DFT results

r2SCAN run on C5 Ge3 Si8 in Cm, ε_[001] = +2.4%, uniaxial finished: electronic density of states near the Fermi level (within about 0.4 eV) = 0.111 states/eV per atom, energy relative to the unstrained structure = 5.237 meV per atom, σ_uniaxial (tensile > 0) = 5.182 GPa
r2SCAN+rVV10 run on C3 Nb1 Ta2 in Ima2 finished: electronic density of states near the Fermi level (within about 0.4 eV) = 0.499 states/eV per atom
PBEsol run on selenospinel CuRh2Se4, (110) in-plane biaxial strain of +0.5% (remark: doubtful: the average over energy may be far from the value at the Fermi level itself, and can even change the other way) finished: electronic density of states near the Fermi level (within about 0.4 eV) = 0.439 states/eV per atom
PBE run on WMo2N3 in P-6m2 (remark: doubtful: the average over energy may be far from the value at the Fermi level itself, and can even change the other way) finished: electronic density of states near the Fermi level (within about 0.4 eV) = 0.452 states/eV per atom
r2SCAN run on ordered NbS0.5Se1.5 in P-6m2, (0001) in-plane biaxial strain of +1% (remark: doubtful) finished: electronic density of states near the Fermi level (within about 0.4 eV) = 0.695 states/eV per atom
LDA run on O8 Ti3 V1 in C222 (remark: doubtful) finished: electronic density of states near the Fermi level (within about 0.4 eV) = 0.300 states/eV per atom, spin polarization ratio near the Fermi energy = 75.88 %
PBE run on In6 Ir1 O8 Si2 in Fm-3m, (001) in-plane biaxial strain of -3.6% (remark: doubtful) finished: electronic density of states near the Fermi level (within about 0.4 eV) = 0.138 states/eV per atom
LDA run on Co9 Ni2 Pt1 in P4/mmm finished: electronic density of states near the Fermi level (within about 0.4 eV) = 1.166 states/eV per atom, spin polarization ratio near the Fermi energy = -56.03 %, largest local magnetic moment (spin contribution) = 1.662 μ_B
LDA run on Co1 Pt1 in P63/mmc, without spin polarization finished: electronic density of states near the Fermi level (within about 0.4 eV) = 2.300 states/eV per atom
r2SCAN run on Mg14AgSb in P-6m2, +2% uniaxial strain along [0001], other dimensions held finished: electronic density of states near the Fermi level (within about 0.4 eV) = 0.351 states/eV per atom, energy relative to the unstrained structure = 2.265 meV per atom, σ_uniaxial (tensile > 0) = 1.677 GPa
optB88-vdW run on Ag3 Au2 Bi2 In5 in Cm finished: electronic density of states near the Fermi level (within about 0.4 eV) = 0.365 states/eV per atom
PBEsol run on ordered Hf0.25Zr0.75Se2 in R-3m, under +3.6% shear between [0001] and [1-100] finished: electronic density of states near the Fermi level (within about 0.4 eV) = 0.370 states/eV per atom, energy relative to the unstrained structure = 1.658 meV per atom, stress in shear = 0.741 GPa
PBEsol run on Cr4 Fe1 Ni1 S8 in F-43m (remark: not the ground state) finished: electronic density of states near the Fermi level (within about 0.4 eV) = 0.602 states/eV per atom, spin polarization ratio near the Fermi energy = 1.61 %, largest local magnetic moment (spin contribution) = 2.578 μ_B
LDA (VWN) run on ordered Zr0.125Ti0.875Si in Amm2 finished: electronic density of states near the Fermi level (within about 0.4 eV) = 0.594 states/eV per atom
PBE run on B1 In1 N2 in R3 (remark: doubtful) finished: electronic density of states near the Fermi level (within about 0.4 eV) = 0.062 states/eV per atom
BLYP run on Nb2 O8 Ta1 V1 in P2/m finished: electronic density of states near the Fermi level (within about 0.4 eV) = 0.450 states/eV per atom, spin polarization ratio near the Fermi energy = 33.61 %, largest local magnetic moment (spin contribution) = 1.740 μ_B
r2SCAN run on ordered Ta0.5Nb0.5Al5 in P312, (0001) in-plane biaxial strain of +2.25% (remark: doubtful) finished: electronic density of states near the Fermi level (within about 0.4 eV) = 0.421 states/eV per atom
PBE+D3(BJ) run on ordered SnSe0.25Te1.75 in Pm finished: electronic density of states near the Fermi level (within about 0.4 eV) = 0.437 states/eV per atom
GFN1-xTB (tight binding) run on TaMo3S5Se3 in Pm, +1.5% uniaxial strain along [001], other dimensions held finished: electronic density of states near the Fermi level (within about 0.4 eV) = 0.285 states/eV per atom, energy relative to the unstrained structure = 1.044 meV per atom, σ_uniaxial (tensile > 0) = 1.190 GPa
PBEsol run on Ge4 S3 Se4 Te1 in P3m1, cell parameters taken from Pt4TeS3Se4 finished: electronic density of states near the Fermi level (within about 0.4 eV) = 0.417 states/eV per atom
PBEsol run on Ta3Nb5P8 in P3m1 finished: electronic density of states near the Fermi level (within about 0.4 eV) = 0.260 states/eV per atom
LAK run on RuNbO4 in P21/c (remark: doubtful) finished: electronic density of states near the Fermi level (within about 0.4 eV) = 0.364 states/eV per atom, spin polarization ratio near the Fermi energy = -84.84 %
WC+SOC run on C3 Hf1 Ta2 in P-3m1 finished: electronic density of states near the Fermi level (within about 0.4 eV) = 0.291 states/eV per atom
LDA run on Mo1 S8 Ta2 W1 in P3m1 finished: electronic density of states near the Fermi level (within about 0.4 eV) = 0.320 states/eV per atom
LDA run on As3 B2 In1 in P-3m1 finished: electronic density of states near the Fermi level (within about 0.4 eV) = 0.363 states/eV per atom
rev-vdW-DF2 run on CdGe2ZnO4 in P4mm, at 3 GPa finished: electronic density of states near the Fermi level (within about 0.4 eV) = 0.088 states/eV per atom
PBEsol run on spinel MnTi2O4, ε_[110] = +1%, uniaxial finished: electronic density of states near the Fermi level (within about 0.4 eV) = 0.534 states/eV per atom, spin polarization ratio near the Fermi energy = -31.46 %, largest local magnetic moment (spin contribution) = 3.598 μ_B, energy relative to the unstrained structure = 0.487 meV per atom, σ_uniaxial (tensile > 0) = 1.454 GPa
PBEsol run on Hf1 Nb1 O8 Ti2 in Pm, under +3.6% shear between [100] and [010] (remark: doubtful) finished: electronic density of states near the Fermi level (within about 0.4 eV) = 0.338 states/eV per atom, spin polarization ratio near the Fermi energy = 31.95 %
PBE+D3(BJ) run on Mo1 Se8 Ta2 W1 in P3m1, ε_[11-20] = +0.75%, uniaxial finished: electronic density of states near the Fermi level (within about 0.4 eV) = 0.351 states/eV per atom, energy relative to the unstrained structure = 0.506 meV per atom, σ_uniaxial (tensile > 0) = 1.150 GPa
LDA run on Au8 Ca3 in Im-3m finished: electronic density of states near the Fermi level (within about 0.4 eV) = 0.416 states/eV per atom
PBE run on Mn2CoNi in Pmmm, +1.2% biaxial strain in the (010) plane (remark: doubtful: the average over energy may be far from the value at the Fermi level itself, and can even change the other way) finished: electronic density of states near the Fermi level (within about 0.4 eV) = 1.276 states/eV per atom, spin polarization ratio near the Fermi energy = -7.86 %
LDA run on VW2MoS8 in P3m1, at 0.5 GPa finished: electronic density of states near the Fermi level (within about 0.4 eV) = 0.208 states/eV per atom, largest local magnetic moment (spin contribution) = 0.000 μ_B